Calculated properties

[HSE06-D3(BJ)//r²SCAN+rVV10] (101) surface of α-cristobalite SiO2 with a single-silanol density of 4.9 nm⁻², etch step (*O)3SiF + CHF3(g) → (*O)2SiF2 + *OCHF2 (CHF3 breaking the Si-O back bond), 1.63 nm² cell (remark: not checked against measurements): adsorption energy before reaction (negative if bound) = -0.31 eV, reaction energy (from the separated reactants to the product) = 0.49 eV
[GGA-PBEsol] nitrogen at the coincidence-lattice interface between the (110) face of Mo and the (001) face of TiN, one solute atom per 0.84 nm², matched at 12:10 surface cells, rotated by 26.2°, TiN strained by -1.9% and -4.1% (remark: the same calculation in r2SCAN missed its lab check; an idealized interface, with no sites tried inside the TiN; the fracture surfaces are metastable): Rice-Wang change in the work of separation per solute atom (negative if embrittling) (solute on the Mo fracture surface) = -0.23 eV
[r²SCAN+rVV10] amorphous Si3N4 with F and NH surface densities of 4.3 and 4.3 nm⁻², respectively, etch step (*N)3SiF + H2O(g) → (*N)2SiF(OH) + *NH (H2O breaking the Si-N back bond), at the Si that starts bonded to F at 1.58, N at 1.73, N at 1.77 and N at 1.80 Å, whose 1.80 Å bond breaks, 1.16 nm² cell (remark: one patch of a glass that a learned potential made; one site of one small amorphous model; the surface is metastable, as it has a lower form): Hirshfeld charge of the reacting Si atom (at the transition state) = 0.55 e, Hirshfeld charge of the reacting O atom (at the transition state) = -0.18 e, Hirshfeld charge of the reacting H atom (at the transition state) = 0.11 e
[RPBE] single Mo adatom on Cu(111) with Zn in a quarter of its top layer (remark: not checked against measurements; the added element's arrangement is assumed): hopping diffusion barrier in the easiest direction = 0.181 eV
[r²SCAN] Ru_i in amorphous Ru50Ta50, relaxed from the largest voids, mean over sites (remark: this method missed its lab check; a learned potential made the glass; single hops understate the barrier to diffusion): barrier of the easiest single hop = 1.11 eV
[B3LYP-D4/C-PCM with no outer waters] [Ta(NO3)(OH)4(H2O)] species in an aqueous medium, distorted octahedral, singlet, ligand bound by 1 O; ligand, in any protonation state: nitrate: highest harmonic wavenumber = 3826 cm-1
[r²SCAN] tetragonal (P42/nmc) HfO2 with Zr on 50% of the cation sites, with the dopants filling adjacent cation planes in turn, normal to the polar phase's c axis, stress-free, Hf16Zr16O64 cell (remark: the same calculation in r2SCAN+rVV10 missed its lab check): energy relative to the polar Pca21 phase = 56.5 meV per formula unit
[HSE] zinc-blende AlAs (space group F-43m), B on As's site, charge -2: distance from B to Al (the 4 nearest Al) = 2.08 Å, stretching force constant between B and Al (the 4 nearest Al) = 8.0 eV/Å²
[B3LYP-D4/C-PCM with no outer waters] [Al(HP2O7)(OH)(H2O)3]⁻(aq), octahedral, singlet, ligand bound by 2 phosphoryl O, protonated at phosphoryl O; ligand, in any protonation state: pyrophosphate: O-H bond length of the most positive H = 0.972 Å, zero-point energy = 349.8 kJ/mol, coordination number of Al = 6
[PBEsol on r²SCAN geometries] Ti2CN (space group I41/amd, no. 141), Ag interstitial migration, an ordered alloy (remark: not checked against measurements): migration barrier (along [100]) = 1.80 eV, migration barrier (in all three dimensions) = 1.84 eV, solution energy at the highest saddle (against bulk Ag) = 12.30 eV, energy of the true interstitial above the lowest form, where it takes a host atom's site = 0.97 eV, migration barrier as a true interstitial, never resting on a host atom's site = 0.87 eV
[HSE06 on r²SCAN geometries] amorphous Ga-Zn oxide (Ga:Zn = 5:1), O atom (bonded to 3 Ga; to 2 Ga without the defect; 2.45 Å from the defect) at an O vacancy holding one H (charge +1; as H on metal; the missing O was bonded to 3 Ga; nearest metals Ga at 1.8 Å, Ga at 2.2 Å, Ga at 2.4 Å, Ga at 3.3 Å and Ga at 3.5 Å) (remark: such values missed their lab check; a learned potential made the glass): quadrupole coupling C_Q of ¹⁷O = 5.17 MHz
[ωB97M-V/SMD//B3LYP-D4 with no outer waters] Ce(C3H2O4)(H2O)8⁺ (aq), tricapped trigonal prismatic, doublet, ligand bound by 1 carboxyl O; ligand, in any protonation state: malonate: Wiberg bond order from Ce to the ligand's carboxyl O = 0.41, lowest Wiberg bond order from Ce to water = 0.26, highest Wiberg bond order from Ce to water = 0.31
[ωB97M-V//ωB97X-D3(BJ)] gaseous Ru(PH3), name: (phosphine)ruthenium (remark: a species has a lower, rearranged form): ground-state spin multiplicity = 3
[ωB97M-V//r²SCAN+rVV10] SiMe3(NMe2) adsorbed on hydroxylated bixbyite In2O3(111), with 3.4 bridging OH per nm², coverage 0.56 per nm², intact (remark: not checked against measurements): adsorption energy (negative if bound) = -1.05 eV
[r²SCAN] Ru_W substitutional defect in amorphous W2N, mean over sites (remark: not checked against measurements; a learned potential made the glass; sites were chosen for an easy hop of the host's atom): binding energy to a neighbouring W vacancy (positive if they attract) = 0.07 eV, barrier to hop into a neighbouring W vacancy = 1.63 eV, activation energy of the vacancy hop relative to W's own (barrier difference less binding) = -0.12 eV
[optB88-vdW on rev-vdW-DF2 geometries] adsorbate-free anatase TiO2(101), ordered monolayer of the carboxylic acid C13H26O2 (R-COOH → RCOO* + H*, R = dodecyl, H* on a surface anion), 3.45 molecules per nm², 2 per cell (remark: this kind of calculation missed its lab check; such changes were mostly too negative): change in work function on coating (the step in the vacuum level, with no band bending) = -1.14 eV
[a collision-limit estimate on PBE0-D3(BJ)] gas-phase reaction Ti(C5Me5)(NEt2)3 → Ti(C5Me5)(NEt2)2 + NEt2 (remark: not checked against measurements): log10 of an upper bound on the high-pressure rate constant in s⁻¹ (200 °C) = -1.9, log10 of an upper bound on the high-pressure rate constant in s⁻¹ (300 °C) = 2.2, log10 of an upper bound on the high-pressure rate constant in s⁻¹ (400 °C) = 5.1
[r²SCAN+rVV10] bare Ru(0001), reaction AlMe2(OiPr) → AlMe(OiPr)* + Me* (AlMe2(OiPr) = isopropoxodimethylaluminium), 1.01 nm² cell (remark: not checked against measurements): reaction energy (from the separated reactants to the adsorbed products, with the surface annealed) = -3.15 eV
[a collision-limit estimate on ωB97M(2)//PBE0-D3(BJ)] gas-phase reaction CuCl(PEt3) → CuCl + PEt3 (remark: not checked against measurements): log10 of an upper bound on the high-pressure rate constant in s⁻¹ (200 °C) = -9.7, log10 of an upper bound on the high-pressure rate constant in s⁻¹ (300 °C) = -4.8, log10 of an upper bound on the high-pressure rate constant in s⁻¹ (400 °C) = -1.4
[r²SCAN] amorphous oxide of In and Zn in the atomic ratio 1:3, O atom (bonded to 1 In and 3 Zn; 3.06 Å from the defect) at interstitial H (charge +1; as a hydroxyl; nearest metals Zn at 2.4 Å, Zn at 2.4 Å, Zn at 2.5 Å, Zn at 2.9 Å and Zn at 2.9 Å) (remark: not checked against measurements; a learned potential made the glass; without the cell's charged background, about 0.2 eV higher per unit of positive charge; with the core hole its sign may differ): initial-state O 1s binding-energy shift (relative to its element's mean in the defect-free film) = 0.14 eV, initial-state O 1s binding-energy shift (relative to the same atom without the defect) = 0.09 eV
[r²SCAN] interfacial B interstitial in the coincidence cell of tetragonal MoSi2(110) on Ta-terminated WC-type TaN(0001), one solute atom per 0.71 nm², matched at 4:9 surface cells, rotated by 0.1°, TaN strained by 2.8% and 2.5% (remark: not checked against measurements; an idealized interface, with no sites tried inside the TaN; the host has moments that may be an artifact; the conductor would break within itself first): free-surface segregation energy from an interstitial site in bulk MoSi2 (negative if bound) (solute on the MoSi2 fracture surface) = -1.92 eV
[r²SCAN-D4//ωB97X-D3(BJ)] Ga(C2H5)2(CH3)···Al(C2H5)(CH3)2 product complex formed by gas-phase ligand exchange between Ga(C2H5)3 and Al(CH3)3, singlet (remark: not checked against measurements): enthalpy at 298 K relative to the separated reactants = -69.0 kJ/mol
[r²SCAN-D4/SMD//B3LYP-D4] Si–O bond-breaking reaction with two HF in aqueous etching of SiO2, modeled by the Si(OSiH3)2F-OSiH3 cluster, 3 further explicit waters, etchant at 1 mol/L, its parts already together, associative path (remark: this method missed its lab check; the change with temperature is unreliable): log10 of the Eyring rate per bond in s⁻¹ (80 °C, 1 mol/L of preassociated etchant) = 2.7
[PBEsol ΔSCF on r²SCAN+rVV10 geometries] InGaZnO4 (amorphous, bare surface), F atom (in ClF2; bonded to Cl, and to In of the surface) of reacted ClF3 (split into ClF2 (on In and O) and F (on Zn)), coverage 0.86 per nm² (remark: not checked against measurements; one small patch, and a learned potential made the glass; other products may be lower; less sure, as electrons probably drifted into a level that the hole pulls down): core-level F 1s binding-energy shift (relative to F bonded to Cl in gaseous ClF3, the mean over its unlike such atoms) = -2.30 eV
[r²SCAN+rVV10] TiO2 in the rutile structure with Ge occupying 4 of the Ti sites in 8 formula units, one quasi-random cell, stress-free, space group Cm, the ideal rutile cell's axes a ≤ b (remark: not checked against measurements; the cell is polar, so this may be a frozen ferroelectric's response; undoped rutile TiO2 comes out much too soft; includes local shifts around the defects): ionic polarization from formal charges = 3.3 μC/cm²
[rev-vdW-DF2 on r²SCAN+rVV10 geometries] single Ir atom on suspended single-layer 1H-WS2 with one V_S in the top face (remark: not checked against measurements; from below, a trap on the path costs more to leave): barrier to pass through the sheet from where it lands (from above) = 4.79 eV, barrier to pass through the sheet from where it lands (from below) = 2.28 eV
[rev-vdW-DF2] C6H6 adlayer on the Si-terminated WSi2(112) surface (tetragonal phase), 1.66 nm² cell (remark: not checked against measurements; a forced packing, past saturation; lies above a mixture of thinner and denser layers in rev-vdW-DF2): mean adsorption energy per adsorbate (negative if bound) (3.0 per nm²) = -0.05 eV
[r²SCAN+rVV10] otherwise clean Si(001)-2×1 under +1.5% in-plane strain, reaction SiH2* → SiH* + H* (decomposition of an adsorbed fragment; the group's H moves to a surface Si atom that is two bonds from its site) bridging the two atoms of one dimer (Si and Si), 2.44 nm² cell (remark: the path was followed in a higher electronic state): zero-point correction to the reaction energy = -0.02 eV
[GGA-PBEsol] LiSnS2 (space group R-3m), r2SCAN structure (remark: the lattice has imaginary phonons at 295 K in one or more functionals): mean Fermi velocity = 5.32 ×10⁵ m/s
[ωB97M-V/SMD//B3LYP-D4 with no outer waters] aqueous conversion of [MnCl(OH)(H2O)4]⁺ (octahedral, quintet) to [MnCl(OH)(H2O)3]⁺ (square pyramidal, quintet), balanced by liquid water (remark: not checked against measurements): standard Gibbs energy change at 25 °C = 7.8 kJ/mol
[scalar-relativistic r²SCAN] free pair of neutral zinc and molybdenum atoms, lowest electronic state found, classical scattering by the repulsive part of the potential, Zn striking Mo at rest, by laboratory energy (remark: not checked against measurements): nuclear stopping cross section (at 168 eV) = 335 eV Å², nuclear stopping cross section (at 504 eV) = 620 eV Å², nuclear stopping cross section (at 1681 eV) = 1140 eV Å², nuclear stopping cross section (at 5044 eV) = 1860 eV Å²
[HSE06 on r²SCAN geometries] β-Ga2O3 (C2/m) with Tl on 4.17% of the Ga sites (1.6×10²¹ cm⁻³), periodic array of neutral dopants, site beside 6 O, at the undoped r2SCAN lattice, site symmetry m, no spin-orbit coupling (remark: not checked against measurements): shift of the valence band edge on doping (aligned at the host's cores) = 0.006 eV, spectral weight kept by the valence band edge = 76 %, share of the valence band edge on Tl = 3.5 %, shift of the conduction band edge on doping (aligned at the host's cores) = -0.157 eV, spectral weight kept by the conduction band edge = 96 %, share of the conduction band edge on Tl = 9.9 %